Ba2CaSnSe4 in P2/m, no. 10 by r2SCAN+rVV10 -> m_e* 0.45 m_0
LiPd2S3 in R-3m by r2SCAN+rVV10 -> m_e* 0.34 m_0
orthorhombic Cr2Mo3O12 in Pbcn, no. 60 by r2SCAN+U -> m_e* 6.10 m_0
ZnAl10O16 in R3m, no. 160 by r2SCAN -> m_e* 0.41 m_0
TeSO5 in P-1, no. 2 by r2SCAN+rVV10 -> m_e* 6.50 m_0
CuC32N8Cl16 in C2/m, no. 12 by r2SCAN+rVV10 -> m_e* 6.00 m_0
Rb3HoAc2Te6 in C2/m, no. 12 by r2SCAN+rVV10 -> m_e* 0.52 m_0
C8H20AgBiI5N in P-1, no. 2 by r2SCAN+rVV10 -> m_e* 3.10 m_0
α-Sr2P2O7 by r2SCAN -> m_e* 0.53 m_0
CsDyS2 in R-3m, no. 166 by r2SCAN+rVV10 -> m_e* 0.47 m_0
In5GaS6 in P21/m by r2SCAN -> m_e* 0.38 m_0
Ba3BiPu2O9 in P-3m1, no. 164 by r2SCAN -> m_e* 27.00 m_0
Cd2Zn2SF6 in Fd-3m, no. 227 by r2SCAN -> m_e* 0.38 m_0
NaMg2V3O10 in P-1, no. 2 by r2SCAN -> m_e* 45.00 m_0
C7H2AgI3O2 in P2_1/c, no. 14 by r2SCAN+rVV10 -> m_e* 0.86 m_0
Ag3MgF6 in P2_1/c, no. 14 by r2SCAN -> m_e* 13.00 m_0
Tl4NpSe4 in C2/m, no. 12 by r2SCAN+rVV10 -> m_e* 5.40 m_0
MgPtO3 in Cmcm, no. 63 by r2SCAN -> m_e* 1.10 m_0
BaZnBe2(BO3)2F2 in P-3, no. 147 by r2SCAN -> m_e* 0.62 m_0
C3H4N3ORbS3 in P-1, no. 2 by r2SCAN+rVV10 -> m_e* 2.30 m_0
Rb2PbO2 in P-1 by r2SCAN+rVV10 -> m_e* 0.81 m_0
C11H12N4O7S in P1, no. 1 by r2SCAN+rVV10 -> m_e* 12.00 m_0
Fe6O7F5 in C2, no. 5 by r2SCAN+U -> m_e* 1.30 m_0
AgZn2WO6 in P21/c by r2SCAN -> m_e* 1.50 m_0